Computed values

crystal; space group; case; theory; remark; number of unpaired electrons per defect of charge +3; number of unpaired electrons per defect of charge +2; number of unpaired electrons per defect of charge +1; number of unpaired electrons per defect of charge 0; number of unpaired electrons per defect of charge -1; number of unpaired electrons per defect of charge -2
HfZrO4 (hafnium zirconate); Cmmm; Re substitutional on Hf (ReHf); r2SCAN meta-GGA; the spin is unsure; 0.0; 1; 2; 3; 2; 1